Within r2SCAN+rVV10, C6H5N5 (#2) is found to have a C 2p electron count per atom (filled states) of 2.6, a centroid of the occupied C 2p PDOS (E_VBM = 0) of -4.93 eV, a H 1s electron count per atom (filled states) of 0.7, a centroid of the occupied H 1s PDOS (E_VBM = 0) of -5.87 eV, a N 2p electron count per atom (filled states) of 3.5 and a centroid of the occupied N 2p PDOS (E_VBM = 0) of -3.66 eV.
Ba1 Fe1 K1 O3 (#64) was studied in r2SCAN+U shifted to the HSE06 gap, where its static refractive index n(0) equals 1.83, its ε∞ equals 3.36, its index of refraction at 589 nm equals 1.88, its double refraction at long wavelengths equals 0.041, its birefringence (λ = 589 nm) equals 0.046 and its Abbe number Vd equals 27.
Within r2SCAN shifted to the HSE06 gap+SOC, Bi2 Se3 (#167) is found to have a calculated E_onset − Eg of 0.29 eV, a direct absorption edge (α = 10 μm⁻¹) of 1.35 eV, an α at 589 nm (direct transitions only) of 69 per μm and a photovoltaic efficiency limit of a 0.5 μm film from direct optical transitions of 13.8 %.
YMg2In (F-43m) was studied in r2SCAN, where its absorption cross section per particle volume (C_abs/V) for a small sphere immersed in water, 400 to 700 nm equals 11 μm²/μm³ and its absorption cross section per particle volume (C_abs/V) for a small sphere immersed in water, 700 to 1350 nm equals 6.4 μm²/μm³.